Computed values

compound; symmetry; case; theory; result
Tm4NiAl; F-43m; wavelength: 365, thickness: 10; DFT (r2SCAN); "smallest eigenvalue of the plasma frequency tensor 1.79 eV; ratio of the two largest principal plasma energies (smaller/larger) 1; reflectivity R(λ = 365 nm) 55 %; plasmonic quality factor −ε1/ε2 at 365 nm 0.54; L* colour parameter 78; CIE a* -1"
In4AsSe3; I4/mmm; -; r2SCAN+rVV10; "smallest eigenvalue of the plasma frequency tensor 6.08 eV; ratio of the two largest principal plasma energies (smaller/larger) 1; total solar absorptance of a smooth, flat surface 42 %; daylight transmittance at a film thickness of 10 nm 56 %; plasmonic quality factor −ε1/ε2 at 633 nm 0.00; reflectivity R(λ = 633 nm) 17 %"
Ni7B3; P6_3mc; wavelength: 633, thickness: 10; DFT (r2SCAN); "smallest eigenvalue of the plasma frequency tensor 2.35 eV; ratio of the two largest principal plasma energies (smaller/larger) 0.56; reflectivity R(λ = 633 nm) 56 %; plasmonic quality factor −ε1/ε2 at 633 nm 0.21; L* colour parameter 78; CIE a* 2"
Ti5Mo3; C2/m; wavelength: 555, thickness: 200; DFT (r2SCAN); "smallest eigenvalue of the plasma frequency tensor 2.31 eV; ratio of the two largest principal plasma energies (smaller/larger) 0.56; reflectivity R(λ = 555 nm) 56 %; plasmonic quality factor −ε1/ε2 at 555 nm 0.00; L* colour parameter 79.5; CIE a* 1"
SrLaTe2; R-3m; wavelength: 1064, thickness: 10; DFT-PBEsol; "smallest eigenvalue of the plasma frequency tensor 3.28 eV; ratio of the two largest principal plasma energies (smaller/larger) 1; energy width ΔE of the transparent range above the lowest plasmon resonance 0.00 eV; reflectivity R(λ = 1064 nm) 42 %; plasmonic quality factor −ε1/ε2 at 1064 nm 0.71; L* colour parameter 51"
Zr7N8; C2/m; -; r2SCAN+rVV10; "smallest eigenvalue of the plasma frequency tensor 3.71 eV; ratio of the two largest principal plasma energies (smaller/larger) 0.91; total solar absorptance of a smooth, flat surface 42 %; daylight transmittance at a film thickness of 10 nm 74 %; plasmonic quality factor −ε1/ε2 at 633 nm 1.03; reflectivity R(λ = 633 nm) 60 %"
Ba2InO4; I4/mmm; -; r2SCAN+rVV10; "smallest eigenvalue of the plasma frequency tensor 0.89 eV; ratio of the two largest principal plasma energies (smaller/larger) 1; total solar absorptance of a smooth, flat surface 74 %; daylight transmittance at a film thickness of 200 nm 13 %; plasmonic quality factor −ε1/ε2 at 555 nm 0.00; reflectivity R(λ = 555 nm) 9 %"
NbTe4; P4/mcc; -; r2SCAN+rVV10; "smallest eigenvalue of the plasma frequency tensor 1.93 eV; ratio of the two largest principal plasma energies (smaller/larger) 0.63; total solar absorptance of a smooth, flat surface 56 %; daylight transmittance at a film thickness of 200 nm 0.00 %; plasmonic quality factor −ε1/ε2 at 555 nm 0.00; reflectivity R(λ = 555 nm) 43 %"